formula; space group; system; functional; remark; result
La3O7Sb; No. 63; neutral hydrogen interstitial, 44 atoms per supercell; GAM; -; "net μ_spin per cell 1 μ_B; maximum site-projected spin moment 0.250 μ_B"
Mg2Zn2SnSiO8; C2/m; -; AM05; doubtful; reciprocal of the direction-averaged inverse hole effective mass 1.488 m₀
Hf2Mo3Si4(010) slab; No. 14; 6.7 Å thick film; r²SCAN; -; electronic DOS in a window of about ±0.2 eV centered on the Fermi energy 0.469 states/eV per atom
FeLa2RuSi4(010) slab; No. 38; 10.5 Å thick film; HSE; doubtful: it includes the strain energy of another functional's geometry; surface formation energy 1.3 J/m^2
silica; No. 72; beryllium substituting for silicon (site 2 of 2), substitution level 1/12; SOGGA; doubtful: it includes the strain energy of another functional's geometry; substitution energy 6.7 eV
β-Cl3CrRb(100) slab; No. 12; 12.0 Å thick film; SOGGA; not the ground state; net magnetic moment μ 0.8 μ_B/atom
Ru3NiAl4; I4/mmm; -; GGA-PBEsol; doubtful; electronic DOS in a window of about ±0.4 eV centered on the Fermi energy 0.470 states/eV per atom
YNi2Zn4; I4/mmm; (101) surface, 11.7 Å film; r²SCAN; -; workfunction 4.6 eV